DFT results

Zr3C2As2 (space group P-3m1), (0001) surface | r2SCAN | γ_surf: 0.24 J/m2
RhRu7Si8 (space group No. 221) | r2SCAN | density: 8.63 g/cm^3 | energy relative to competing phases: 59 meV atom⁻¹ | crystal binding energy relative to isolated atoms: 6.05 eV/atom | electronic density of states at the Fermi level N(EF): 0.26 per eV per atom
AcSnGe (space group Imma) | r2SCAN | modulus of elasticity in shear: 17 GPa | Young modulus: 48 GPa
Be3MgPo2Te2 (space group No. 115) | r2SCAN+rVV10 | density: 5.73 g/cm^3 | energy relative to competing phases: 47 meV atom⁻¹ | crystal binding energy relative to isolated atoms: 3.32 eV/atom
Ti4Hf4ScN11 (space group No. 12) | r2SCAN | density: 7.88 g/cm^3 | energy relative to competing phases: 54 meV atom⁻¹ | crystal binding energy relative to isolated atoms: 6.90 eV/atom | electronic density of states at the Fermi level N(EF): 0.24 per eV per atom
Ta2NdO6F (space group No. 74), (110) face | r2SCAN+rVV10 (remark: 4f levels left out) | EA (semi-local DFT): 3.38 eV | depth of the valence band maximum below the vacuum level in semilocal DFT: 7.08 eV
KRbF2 (space group No. 194) | r2SCAN+rVV10 | incompressibility: 35 GPa
ZnAl2O4 spinel (space group Fd-3m) | r2SCAN | density: 4.62 g/cm^3 | energy relative to competing phases: -66 meV atom⁻¹ | crystal binding energy relative to isolated atoms: 5.75 eV/atom; vs observed: density 4.6083 g/cm³ (gahnite, spinel, 299 K, X-ray diffraction)